Calculated properties

NdTa<sub>2</sub>O<sub>6</sub> [Pmma] was studied in r2SCAN, from the optical spectrum, where its Drude plasma frequency equals 2.75 eV.
BaCaCeO<sub>4</sub> [Pmc2<sub>1</sub>] was studied in r2SCAN meta-GGA, where its volume per atom equals 16.6 Å³ per atom.
Within Boltzmann equation in r2SCAN+U, NiGe(BO<sub>3</sub>)<sub>2</sub> [R-3] (temperature: 300) is found to have a mean phonon Γ/ω at 300 K (r2SCAN+U BTE) of 0.85 % and a coherence fraction κ<sub>C</sub>/κ<sub>L</sub> at 300 K (r2SCAN+U, BTE) of 1.29 %.
PbGe<sub>5</sub>O<sub>12</sub> [P2] was studied in r2SCAN meta-GGA, where its compression modulus equals 230 GPa.
Co<sub>3</sub>Be<sub>4</sub>B<sub>2</sub> [P-62m] was studied in r2SCAN meta-GGA, where its volume per atom equals 8.0 Å³ per atom.
Within r2SCAN meta-GGA, hexagonal Pd<sub>2</sub>Ge is found to have a width of the photon-energy range with indefinite permittivity of 0.00 eV, a C*<sub>ab</sub> of 5, a CIELAB L* of 81, an a* value of -5, a CIELAB b* of 3 and a minimum plasma energy over polarizations of 4.56 eV.
Within r2SCAN+rVV10, the (12-31) surface of InBi<sub>2</sub> [P-3m1] (remark: perhaps lowered by a distortion) is found to have a surface energy per unit area of 0.45 J/m².
Within r2SCANh, K2ZnAlAs2Cl [I-4m2] is found to have a calculated electronic band gap of 1.77 eV.
Within r2SCAN meta-GGA, Sr<sub>3</sub>GeO<sub>5</sub> [P4/ncc] is found to have an enthalpy of formation of -2.79 eV per atom.
FeTaO<sub>4</sub> [I4<sub>1</sub>md] was studied in r2SCAN+U (remark: without LO-TO splitting), where its maximum zone-center phonon frequency (no LO-TO splitting) equals 852 cm-1.
Within G₀W₀@r2SCAN, before the exciton, La<sub>2</sub>Ti<sub>4</sub>O<sub>11</sub> [P6<sub>3</sub>] is found to have a one-shot GW bandgap before subtracting the exciton binding energy of 3.90 eV.
Y<sub>2</sub>MnO<sub>5</sub> [C2/m] was studied in DFT (PBEsol), where its calculated smallest direct band-gap energy E<sub>g</sub>,dir equals 1.43 eV and its calculated band-gap energy (incl. SOC) equals 1.42 eV.
Within r2SCAN meta-GGA, TiCoBi [F-43m] is found to have an enthalpy of formation of -0.27 eV per atom.
Sn3TeS5 [P31m] was studied in r2SCAN+rVV10, where its volume per atom equals 25.0 Å³ per atom.
Ru2Ir2BeSi2 [Pnma] was studied in DFT (PBEsol), where its enthalpy of formation equals -0.60 eV per atom.
Mg4CuAg3Sb4 [I-4m2] was studied in r2SCAN meta-GGA, where its shear modulus G equals 19 GPa and its Young's modulus equals 51 GPa.
Lu<sub>4</sub>HfGe<sub>2</sub>O<sub>12</sub> [P-1] was studied in HSE06 hybrid DFT, where its calculated smallest direct band-gap energy E<sub>g</sub>,dir equals 4.89 eV, its calculated band-gap energy (incl. SOC) equals 4.84 eV, its calculated density equals 8.81 g/cm³ and its energy relative to the most stable decomposition products equals 102 meV atom⁻¹.
Within r2SCAN+U, garnet-type Li<sub>3</sub>Lu<sub>3</sub>Mo<sub>2</sub>O<sub>12</sub> is found to have a calculated density of 7.08 g/cm³ and an energy relative to the most stable decomposition products of 65 meV atom⁻¹.
Within r2SCAN meta-GGA, TaIrGe [F-43m] is found to have a calculated density of 13.82 g/cm³, an energy relative to the most stable decomposition products of -194 meV atom⁻¹ and a cohesive energy of the solid of 6.99 eV per atom.
Within r2SCAN+rVV10, Bi2AlCs3 [C2/m] is found to have a compression modulus of 11 GPa.
The (201) surface of AsTeSe4 [C2/m] was studied in r2SCAN+D4 (remark: perhaps lowered by a distortion), where its surface energy per unit area equals 0.22 J/m².
Within r2SCAN with the gap of HSE06, with independent particles, PuO<sub>3</sub> [C2/c] is found to have an extinction coefficient κ of the film at a wavelength of 248 nm of 0.72 and a film n at 248 nm of 2.36.
Sn2Sb [R-3m] was studied in r2SCAN meta-GGA, where its shear modulus G equals 21 GPa and its Young's modulus equals 52 GPa.
SnO [Pmn21] was studied in r2SCAN+rVV10, where its compression modulus equals 21 GPa. Experiment gives SnO (P4/nmm) a bulk modulus of 35 GPa.